Simulation summary

At the r2SCAN meta-GGA level, Ca$_4$AuO$_5$ (I4/m) shows a formation energy of -2.5 eV/atom.

According to DFT-LDA, a sheet of ZrS2 has an electron affinity of 5.5 eV.

According to DFT (PBE), TmCo2InSn (P4/nmm) has a volume of 19 Å³/atom.

According to HSE06+D3(BJ), HfTiTe4 (P2/c) has a density of states within about 0.4 eV of the Fermi level of 0.250 states/eV per atom.

According to r2SCAN meta-GGA, β-BiFeO$_3$ (remark: not the ground state) has a largest spin moment on one atom of 4.141 μB. In experiments on BiFeO3 (perovskite, R3c), the ordered moment is 3.7 μB (for Fe, neutron diffraction).

At the MS1 level, AgInSe2 (P4/mmm) (remark: doubtful: it includes the strain energy of another functional's geometry) shows an energy relative to the R-3m order of 52.50 meV/atom.

According to DFT (PBEsol), EuFCl (P4/nmm) (-1% uniaxial strain along [001]) has a lattice constant a of 4.024 Å, a lattice constant c of 6.834 Å, a density of 6.194 g/cm³, a mean distance to the nearest neighbour of 2.636 Å, a shortest distance from Cl to its first shell of neighbours of 2.968 Å and a longest distance from Cl to its first shell of neighbours of 3.459 Å. Experiment gives unstrained EuFCl (PbFCl type, P4/nmm) a = 4.098 Å.

According to r2SCAN meta-GGA, Ni$_2$Ge (P$\bar{6}$2m) (ε$_{biax}$ = -2% in the (0001) plane) has a calculated band gap of 0.0 eV.

At the PET-OMAD-S (machine-learned potential) level, MgYAu$_2$ (Amm2) (remark: without LO-TO splitting) shows a highest zone-center phonon of 205 cm-1.

According to OFR2, Hf$_6$CoSe$_2$ (P$\bar{6}$2m) has a formation energy of -0.7 eV/atom.

According to r2SCAN meta-GGA, SrCuGe3 (I4mm) has a lowest optical phonon at the zone centre (negative if imaginary) of 98.09 cm⁻¹.

At the HSE06 hybrid DFT level, Co$_3$Ge (P6$_3$/mmc) shows a density of states within about 0.2 eV of the Fermi level of 0.396 states/eV per atom, a spin polarisation near the Fermi level of -37.07 % and a largest spin moment on one atom of 1.928 μB.